Computed values

According to HSE06 ΔSCF on r2SCAN+rVV10 geometries, a surface Hf atom (bonded to 7 O and H; 2.0 Å below the adsorbate-free surface's top heavy atom) beside intact adsorbed SiH3(NEt2) on hydroxylated monoclinic HfO2(-111), with 2.3 terminal OH and 2.3 bridging OH per nm² (coverage 0.76 per nm²) (remark: its lab check passed, but had no case like this; less sure for a transition metal in a compound) has a Hf 4f7/2 BE shift from the substrate signal of 0.08 eV.